Computed values

Crystal & Functional & Energy from the start [eV] \\
\hline
Si: silicon with 1 In and 2 Si added, in charge state +2, structure 4b2a61 & PBEsol & -0.04 \\